Computed values

1. gas-phase reaction Fe(acac)2 + H2O → Fe(OH)(acac) + Hacac, acac: acetylacetonato: ωB97M(2)//PBE0-D3(BJ) (remark: not checked against measurements) reaction enthalpy at 298 K 101.7 kJ/mol